C10H4Cl2N2S [P-1], at 1.5 GPa / rVV10 (remark: doubtful) / harmonic average of the effective mass of holes over crystal directions: 1.267 m0
monoclinic BaSrAg2Au2Sn2Se8 [P2] / DFT-HSE06 / computed E_g: 1.23 eV
monoclinic Au2CdSiS2Se2 [C2] / DFT (LDA) / harmonic average of the effective mass of holes over crystal directions: 0.604 m0
tetragonal Tl2MgCl2I2 [I4/mmm], at p = 1.5 GPa / DFT-HSE06 / compression modulus: 29 GPa
orthorhombic La4Ge2SSe [Cmmm] / DFT-r2SCAN / longest La bond length in the first coordination shell: 3.110 Å
tetragonal Rh4Zn3P [I4/mmm] / PET-MAD-S 1.6 (machine-learned potential) / compression modulus: 185 GPa
wurtzite InAs [P63mc], +6.75% shear strain between [0001] and [1-100] / GFN1-xTB (tight binding) / strain energy: 4.350 meV atom⁻¹ / shear stress: 0.736 GPa
orthorhombic MoAs2 [Cmc2_1], at p = 6 GPa / DFT-PBEsol / DOS within ~0.2 eV of E_F: 0.187 states/eV per atom
orthorhombic Na2SnTe3 [Cmc2_1] / DFT-PBEsol / E_form: -0.47 eV per atom
AgLi2PSe4 [I-42m] / DFT-r2SCAN (remark: doubtful) / unit-cell edge length c: 10.66 Å
hexagonal La3RuGa2Zn3 [P-62m] / PET-OMat-S (machine-learned potential) / lowest Γ-point phonon frequency excluding acoustic modes (imaginary reported as negative): 61.73 cm-1
Cd2Sn2AsSb3 [C2], -1.5% biaxial strain in the (100) plane / DFT-r2SCAN / a-axis lattice constant: 14.37 Å / lattice parameter b: 6.389 Å / unit-cell edge length c: 6.357 Å / crystallographic density D_x: 5.700 g/cm^3 / mean nearest-neighbour distance: 2.711 Å / minimum distance from As to its nearest neighbors: 2.649 Å
hexagonal VCu3 [P6_3/mmc] / OFR2 (remark: doubtful: it includes the strain energy of another functional's geometry) / E_form: 0.16 eV per atom
triclinic As4SO7 [P-1] / rev-vdW-DF2 / average volume per atom: 16.5 Å³ per atom
tetragonal Ba2Pt3CuSn4 [P-4m2] / DFT-r2SCAN / crystallographic density D_x: 9.638 g/cm^3 / mean nearest-neighbour distance: 2.875 Å / a-axis lattice constant: 4.751 Å / unit-cell edge length c: 10.68 Å / mean distance between the copper site and the 4 closest atoms: 2.698 Å
Pb2STe [C2/m] / DFT-r2SCAN / minimum distance from Pb to any other atom: 3.008 Å
monoclinic Pb2Zr3O8 [C2/m] / HLE16 / computed lowest direct band-gap energy E_dir: 3.643 eV
hexagonal TaPbSe2 [P6_3/mmc] / DFT-HSE06 / E_form: -0.77 eV per atom
C2H9N4O4As [Cc] / PET-MAD-S 1.6+D3(BJ) (machine-learned potential) / lowest Γ-point phonon frequency excluding acoustic modes (imaginary reported as negative): 33.15 cm-1
monoclinic Au2CdGeS3Te [Cm] / DFT-PBEsol / average volume per atom: 23.7 Å³ per atom
rhombohedral Ga7N3As4 [R3m] / DFT-r2SCAN / crystallographic density D_x: 5.603 g/cm^3 / mean nearest-neighbour distance: 2.155 Å / a-axis lattice constant: 3.669 Å / unit-cell edge length c: 63.27 Å / mean distance between the nitrogen site and the 4 closest atoms: 2.120 Å
MgAsP [C222], +2.25% shear strain between [001] and [010] / vdW-DF-cx / strain energy: 0.977 meV atom⁻¹ / shear stress: 0.582 GPa
tetragonal FrCsPtH2 [I4mm] / SCAN+rVV10 / E − E(P4/mmm ordering): -0.273 meV atom⁻¹
monoclinic V2GaO6 [C2/m] / DFT-HSE06 / total magnetic moment per atom: 0.11 μB per atom